With GGA-PBEsol, we obtain for ordered Hf0.2Zr0.8 (space group No. 71) a lowest optical phonon frequency at Γ (imaginary shown as negative) of 73.72 cm^-1.

Calculations on NaAgLiSb (space group P63mc) (+1% biaxial strain in the (0001) plane, other dimensions held) with GGA-PBEsol yield a lowest optical phonon frequency at Γ (imaginary shown as negative) of 35.95 cm^-1.